Simulation summary

Formula & System & Functional & Remark & Isotropic component of the ¹⁷⁷Hf hyperfine tensor [MHz] & b(¹⁷⁷Hf) in A∥ = a + 2b [MHz] \\
\hline
monoclinic hafnia & F_i-F_O complex, charge -1, spin 1/2, on the O site with 3 Hf at a mean 2.08 Å, about C1 symmetry, nucleus: Hf with 7 O at 2.07 to 2.30 Å, 3.27 Å from the atom with the most spin & PBEsol on HSE06 geometries & hardly checked against measurements for such a metal; the orbital term is left out, and may be large; the isotropic part lacks core polarization & -6.08 & 5.01 \\